BaMnCO3F2 (P63/m), no spin
functional: r2SCAN
energy relative to the FM-initialized state: 4023 meV per Mn atom

ZnMnS2 (#156), non-spin-polarized
functional: SCAN
energy relative to the FM-initialized state: 2113 meV per Mn atom

GaMnInCl6 (#149), opposite spins on successive (10-11) layers
functional: vdW-DF-C09
remark: doubtful: it includes the strain energy of another functional's geometry
energy relative to the FM-initialized state: -2.96 meV per Mn atom

MgMnSn (P4/nmm), spins alternating (100) planes
functional: r2SCAN
remark: doubtful: it includes the strain energy of another functional's geometry
energy relative to the FM-initialized state: -159.9 meV per Mn atom

NbMnAl (P63/mmc), spins alternating (0001) planes
functional: HISS
remark: doubtful
energy relative to the FM-initialized state: 470.5 meV per Mn atom

MnF3 (#221), non-spin-polarized
functional: RPA@r2SCAN
remark: doubtful: it includes the strain energy of another functional's geometry
energy relative to the FM-initialized state: 1886 meV per Mn atom

MnSc2TeO8 (#65), non-spin-polarized
functional: PBEsol
energy relative to the FM-initialized state: 979.3 meV per Mn atom

MnPtS2 (R-3m), spins alternating (0001) planes
functional: mBEEF
remark: doubtful: it includes the strain energy of another functional's geometry
energy relative to the FM-initialized state: 17.40 meV per Mn atom

SnGaMn (#139), non-spin-polarized
functional: optB86b-vdW
remark: doubtful: it includes the strain energy of another functional's geometry
energy relative to the FM-initialized state: 232.6 meV per Mn atom

Li2GaMnSe4 (P2/m), spins alternating (100) planes
functional: r2SCAN
remark: doubtful: it includes the strain energy of another functional's geometry
energy relative to the FM-initialized state: 78.98 meV per Mn atom

Ga5Mn2Hf (#139), non-spin-polarized
functional: vdW-DF-cx
remark: doubtful: it includes the strain energy of another functional's geometry
energy relative to the FM-initialized state: 451.9 meV per Mn atom

MnBr3 (#148), non-spin-polarized
functional: LDA
energy relative to the FM-initialized state: 626.5 meV per Mn atom

Al3Mn4Hf2 (#164), non-spin-polarized
functional: LDA
remark: doubtful: it includes the strain energy of another functional's geometry
energy relative to the FM-initialized state: 52.36 meV per Mn atom

PbMn2F6 (P-31m), spins alternating (11-20) planes
functional: LAK
remark: doubtful: it includes the strain energy of another functional's geometry
energy relative to the FM-initialized state: 2.99 meV per Mn atom

HgMn3Se3Te (P3m1), no spin
functional: r2SCAN
energy relative to the FM-initialized state: 2613 meV per Mn atom

Bi2Mn3Sr2O2 (#139), non-spin-polarized
functional: SOGGA11
remark: doubtful: it includes the strain energy of another functional's geometry
energy relative to the FM-initialized state: 616.1 meV per Mn atom

Sn2In3AlMn6Zr (#187), non-spin-polarized
functional: optB88-vdW
remark: doubtful: it includes the strain energy of another functional's geometry
energy relative to the FM-initialized state: 283.6 meV per Mn atom

Mn2Ba3S6 (#139), non-spin-polarized
functional: BEEF-vdW
remark: doubtful: it includes the strain energy of another functional's geometry
energy relative to the FM-initialized state: 1504 meV per Mn atom

Mn6Ge2P (#189), non-spin-polarized
functional: AM05
remark: doubtful: it includes the strain energy of another functional's geometry
energy relative to the FM-initialized state: 168.6 meV per Mn atom

Al4Pd2Mn (#166), opposite spins on successive (0001) layers
functional: r2SCAN
remark: doubtful: it includes the strain energy of another functional's geometry
energy relative to the FM-initialized state: -46.96 meV per Mn atom

SnMn2ZnO6 (#146), non-spin-polarized
functional: PBEsol+U
remark: doubtful: it includes the strain energy of another functional's geometry
energy relative to the FM-initialized state: 3091 meV per Mn atom

Mn2Ge (#194), opposite spins on successive (11-20) layers
functional: r2SCAN
remark: doubtful: it includes the strain energy of another functional's geometry
energy relative to the FM-initialized state: 35.29 meV per Mn atom

BiPd12Mn2Sb (#139), non-spin-polarized
functional: revTPSS
remark: doubtful: it includes the strain energy of another functional's geometry
energy relative to the FM-initialized state: 2161 meV per Mn atom

Pd7Mn3 (#12), non-spin-polarized
functional: PBEsol
remark: doubtful
energy relative to the FM-initialized state: 1136 meV per Mn atom